Simulation summary

At the ωB97M-V//ωB97X-D3(BJ) level, the SrH + H⁻ channel of DEA to gaseous SrH2 (remark: not checked against measurements) shows a thermochemical threshold at 0 K of 1.76 eV.
According to r2SCAN-D4//ωB97X-D3(BJ), the gas-phase dissociative ionization e⁻ + Co(CO)2(NO)(CNMe) → Co(CO)2(CNMe)⁺ + NO + 2 e⁻ (CNMe: methyl isocyanide) (remark: not checked against measurements) has a thermochemical threshold at 0 K of 9.28 eV.
At the CCSD(T)//ωB97X-D3(BJ) level, the gas-phase dissociative ionization e⁻ + ZnMe(NCO) → Zn(NCO)⁺ + CH3 + 2 e⁻ (remark: not checked against measurements) shows a thermochemical threshold at 0 K of 12.28 eV.
According to ωB97M-V//ωB97X-D3(BJ), the gas-phase electron-impact dissociative ionization As(NH2) + e⁻ → NH2⁺ + As + 2e⁻ (remark: not checked against measurements; a ground state's spin is unsure) has a thermochemical threshold at 0 K of 13.75 eV.
According to B2GP-PLYP-D3(BJ)//ωB97X-D3(BJ), the gas-phase DEA channel Si(CF3)Cl + e⁻ → SiCl⁻ + CF3 (remark: not checked against measurements) has a thermochemical threshold at 0 K of 1.67 eV.
According to CCSD(T)//ωB97X-D3(BJ), the electron-induced loss of a singly charged oxygen cation from gas-phase YOBr leaving neutral YBr and 2 free electrons (remark: not checked against measurements) has a thermochemical threshold at 0 K of 20.10 eV.
According to r2SCAN-D4//ωB97X-D3(BJ), the InH + Cl⁻ channel of DEA to gaseous InHCl (remark: not checked against measurements) has a thermochemical threshold at 0 K of -0.64 eV.
At the B2GP-PLYP-D3(BJ)//ωB97X-D3(BJ) level, the MoF + H⁻ channel of DEA to gaseous MoHF (remark: not checked against measurements) shows a thermochemical threshold at 0 K of 2.02 eV.
At the r2SCAN-D4//ωB97X-D3(BJ) level, the gas-phase dissociative ionization e⁻ + WCp2H2 → WCpH2⁺ + Cp + 2 e⁻ (remark: not checked against measurements) shows a thermochemical threshold at 0 K of 12.03 eV.
According to B2GP-PLYP-D3(BJ)//ωB97X-D3(BJ), the gas-phase dissociative electron attachment e⁻ + BH(NEt2) → BH + NEt2⁻ (remark: not checked against measurements) has a thermochemical threshold at 0 K of 4.03 eV.
At the CCSD(T)//ωB97X-D3(BJ) level, the gas-phase dissociative electron attachment e⁻ + GeMe3(OH) → GeMe3 + OH⁻ (remark: not checked against measurements) shows a thermochemical threshold at 0 K of 2.86 eV.
At the ωB97M-V//ωB97X-D3(BJ) level, dissociative electron ionisation of an isolated SnCl3(NH2) molecule into SnCl3⁺, neutral NH2 and 2 outgoing electrons (remark: not checked against measurements) shows a thermochemical threshold at 0 K of 11.70 eV.
At the CCSD(T)//ωB97X-D3(BJ) level, the gas-phase ion-pair formation e⁻ + AsH2(NEtMe) → AsH2⁻ + NEtMe⁺ (rearranged) + e⁻ (remark: not checked against measurements) shows a thermochemical threshold at 0 K of 6.26 eV.
According to B2GP-PLYP-D3(BJ)//ωB97X-D3(BJ), the electron-induced loss of a singly charged fluorine cation from gas-phase GaHFCl leaving neutral GaHCl and 2 free electrons (remark: not checked against measurements) has a thermochemical threshold at 0 K of 22.82 eV.
At the ωB97M-V//ωB97X-D3(BJ) level, the gas-phase dissociative ionization e⁻ + CoCl(OH) → CoCl + OH⁺ + 2 e⁻ (remark: not checked against measurements) shows a thermochemical threshold at 0 K of 17.02 eV.
At the r2SCAN-D4//ωB97X-D3(BJ) level, dissociative electron ionisation of an isolated BCl3(PH3) molecule into BCl3⁺, neutral PH3 and 2 outgoing electrons (remark: not checked against measurements) shows a thermochemical threshold at 0 K of 11.37 eV.
According to r2SCAN-D4//ωB97X-D3(BJ), the gas-phase dissociative electron attachment e⁻ + SnHMe2 → SnHMe + CH3⁻ (remark: not checked against measurements) has a thermochemical threshold at 0 K of 1.80 eV.
According to CCSD(T)//ωB97X-D3(BJ), the gas-phase ion-pair formation e⁻ + 1,3,5-C6H3F3 → C6H2F3⁺ (SMILES Fc1[c]c(F)cc(F)c1) + H⁻ + e⁻ (parent molecule: 1,3,5-trifluorobenzene) (remark: not checked against measurements) has a thermochemical threshold at 0 K of 13.96 eV.
At the r2SCAN-D4//ωB97X-D3(BJ) level, the gas-phase dissociative ionization e⁻ + InMe2(dmp) → InMe(dmp)⁺ + CH3 + 2 e⁻ (dmp: 3-dimethylaminopropyl) (remark: not checked against measurements) shows a thermochemical threshold at 0 K of 7.49 eV.
According to B2GP-PLYP-D3(BJ)//ωB97X-D3(BJ), the gas-phase dissociative ionization e⁻ + ZnMe(GeH3) → Zn(GeH3)⁺ + CH3 + 2 e⁻ (remark: not checked against measurements) has a thermochemical threshold at 0 K of 9.71 eV.
According to ωB97M-V//ωB97X-D3(BJ), the MnOF + F⁻ channel of DEA to gaseous MnOF2 (remark: not checked against measurements; the double hybrid and the other functionals disagree; spin-contaminated) has a thermochemical threshold at 0 K of 0.66 eV.
At the r2SCAN-D4//ωB97X-D3(BJ) level, the OH⁺ + AsO + 2e⁻ fragmentation channel of gas-phase AsO(OH) under electron impact (remark: not checked against measurements) shows a thermochemical threshold at 0 K of 16.89 eV.
At the ωB97M-V//ωB97X-D3(BJ) level, the gas-phase dissociative electron attachment e⁻ + Hf(tBu)Cl3 → HfCl3⁻ + tBu (remark: not checked against measurements) shows a thermochemical threshold at 0 K of 1.65 eV.
At the ωB97M-V//ωB97X-D3(BJ) level, the gas-phase DEA channel SbCl2(NCO) + e⁻ → SbCl2⁻ + NCO (remark: not checked against measurements; a ground state's spin is unsure) shows a thermochemical threshold at 0 K of 1.43 eV.
At the B2GP-PLYP-D3(BJ)//ωB97X-D3(BJ) level, the gas-phase dissociative electron attachment e⁻ + SeMeBr → SeMe⁻ + Br (remark: not checked against measurements) shows a thermochemical threshold at 0 K of 0.48 eV.
According to r2SCAN-D4//ωB97X-D3(BJ), the gas-phase dissociative ionization e⁻ + tBuSH → CH3C(CH2)(CH3)SH⁺ (rearranged) + H + 2 e⁻ (parent molecule: tert-butanethiol) (remark: not checked against measurements) has a thermochemical threshold at 0 K of 10.29 eV.
According to r2SCAN-D4//ωB97X-D3(BJ), the gas-phase dissociative electron attachment e⁻ + VCl3(NMe2) → VCl2(NMe2)⁻ + Cl (remark: not checked against measurements) has a thermochemical threshold at 0 K of 2.18 eV.
According to CCSD(T)//ωB97X-D3(BJ), SiH3⁻ formation from gaseous GeH(SiH3) by electron-induced ion-pair dissociation, leaving GeH⁺ (remark: not checked against measurements) has a thermochemical threshold at 0 K of 8.81 eV.
According to PBE0-D3(BJ)//ωB97X-D3(BJ), the gas-phase ion-pair formation e⁻ + GaMe2(OiPr) → GaMe(OiPr)⁺ + CH3⁻ + e⁻ (remark: not checked against measurements) has a thermochemical threshold at 0 K of 9.49 eV.
According to PBE0-D3(BJ)//ωB97X-D3(BJ), the gas-phase dissociative ionization e⁻ + InMe2(PH3) → InMe(PH3)⁺ + CH3 + 2 e⁻ (remark: not checked against measurements) has a thermochemical threshold at 0 K of 7.91 eV.
At the r2SCAN-D4//ωB97X-D3(BJ) level, the dipolar dissociation (DD) channel e⁻ + HfOCl → O⁻ + [HfCl]⁺ + e⁻ (gas phase) (remark: not checked against measurements) shows a thermochemical threshold at 0 K of 13.23 eV.
At the ωB97M-V//ωB97X-D3(BJ) level, the gas-phase dissociative electron attachment e⁻ + TaMe5 → TaMe4⁻ + CH3 (remark: not checked against measurements) shows a thermochemical threshold at 0 K of 2.17 eV.